Computed values

O interstitial in amorphous InGaZnO4, at a site where it rests at charge 0 as a peroxide ion, with O bonded to Ga at 1.88 Å, Zn at 2.07 Å, and O bonded to Zn at 2.00 Å, Zn at 2.22 Å
functional: HSE06 (relaxed in HSE06)
remark: a learned potential made the glass; not checked against measurements, and a related check on crystals missed; the RPA puts such levels lower in energy; one site in one model; includes a lasting rearrangement of the glass
(0/2-) defect level below the bottom of the conduction band: 1.10 eV